We ran r2SCAN on NaHf3Zr6Al6C12Bi2 [No. 164] and found that its volume is 14 A^3/atom.
When CsHf2B6 [No. 57] is calculated with r2SCAN, the volume is 17 A^3/atom.